First-principles data

a shorted capacitor of polar (Pca21) Hf0.5Zr0.5O2 (111) between Ir(111) electrodes, 6 cation planes thick, ordered alloy, fcc Ir strained to fit the film, abrupt single-domain model, polarization counted from cubic fluorite, polarized from bottom to top, with one O vacancy just under cation plane 6 from the bottom (by its place in the cubic fluorite), on a site that is fourfold in the bulk, one per 45 Å², neutral cell
functional: PBEsol with a finer k-mesh on r2SCAN+rVV10 geometries
remark: not checked against measurements
formation energy of a vacancy with respect to O₂ at 0 K, without correction: 4.85 eV

(111)-oriented polar orthorhombic ZrO₂ (space group Pca2_1) between short-circuited (0001)-oriented ruthenium electrodes, 6 cation planes thick, hcp Ru strained to fit the film, abrupt single-domain model, polarization counted from cubic fluorite, polarized from bottom to top, with one O vacancy just above cation plane 4 from the bottom (by its place in the cubic fluorite), on a site that is fourfold in the bulk, one per 46 Å², neutral cell
functional: r2SCAN+rVV10
remark: not checked against measurements
formation energy of a vacancy with respect to O₂ at 0 K, without correction: 6.38 eV
number of electrons accepted from the defect by the atoms of the bottom electrode itself, from Bader charge analysis: 0.02
electrons transferred from defect to top-electrode atoms (Bader): 0.06

(001)-oriented polar orthorhombic Hf₀.₅Zr₀.₅O₂ (space group Pca2_1) between short-circuited (110)-oriented molybdenum electrodes, 8 cation planes thick, ordered alloy, bcc Mo strained to fit the film, abrupt single-domain model, polarization counted from cubic fluorite, polarized from bottom to top, with one O vacancy between cation planes 7 and 8 from the bottom, on a site that is threefold in the bulk, one per 79 Å², neutral cell
functional: PBEsol with a finer k-mesh on r2SCAN+rVV10 geometries
remark: not checked against measurements
formation energy of a vacancy with respect to O₂ at 0 K, without correction: 5.63 eV

(111)-oriented polar orthorhombic HfO₂ (space group Pca2_1) between short-circuited (0001)-oriented ruthenium electrodes, 6 cation planes thick, hcp Ru strained to fit the film, abrupt single-domain model, polarization counted from cubic fluorite, polarized from bottom to top, with one O vacancy just above cation plane 1 from the bottom (by its place in the cubic fluorite), on a site that is fourfold in the bulk, one per 45 Å², neutral cell
functional: r2SCAN+rVV10
remark: not checked against measurements; includes a local reversal of the film's polarization
formation energy of a vacancy with respect to O₂ at 0 K, without correction: 5.12 eV

a shorted capacitor of wurtzite Al0.67Sc0.33N (0001) between Si-ended CoSi2(111) electrodes, 8 cation planes thick, ordered alloy with zigzag chains of the rarer cation, fluorite-type CoSi2 strained to fit the film, abrupt single-domain model, polarized from bottom to top, with one N vacancy in the outermost layer at the top interface, one per 83 Å², neutral cell
functional: PBEsol with a finer k-mesh on r2SCAN+rVV10 geometries
remark: not checked against measurements; an electrode reconstructed
formation energy of a vacancy with respect to N₂ at 0 K, without correction: 3.33 eV